DFT results

HSE06 predicts that Mg in an interstitial position (Mg(i)) in cubic boron monoarsenide (charge +2) (remark: from a small supercell, whose images affect the defect strongly) has a Mg self-force constant (same in all directions) of 16.5 eV/Å².